Simulation summary

pyrite-type MnSe2; r2SCAN+D4; Mn spin magnetic moment m_s: 4.32 Bohr magnetons; vs measured: ordered moment = 5 μB (cubic, for Mn, 4.2 K)